When ScPb2TaO6 [P4/mbm] (-2% uniaxial strain along [100]) is calculated with hybrid DFT (HSE06), the lattice parameter c is 8.274 Å, the crystal density is 9.227 g cm⁻³, the average nearest-neighbor distance is 2.093 Å, the d_min(O–first shell) is 1.981 Å, the longest O bond length in the first coordination shell is 2.156 Å and the mean transverse strain ε_trans is 0.586 %.